Q: What does transition-state theory on rev-vdW-DF2//r²SCAN+rVV10 give for AlCl3 adsorbed on a full inhibitor layer of aniline (bound by aniline → C6H6N* + ½ H2; 2.7 per nm²), less one molecule per cell, on bare W(110) (1.48 nm² cell, gas at 10 Pa) (remark: not checked against measurements; with estimated vibrations)?
A: The log10 θeq of the intact molecule at 250 °C, neglecting reactions is 0.0.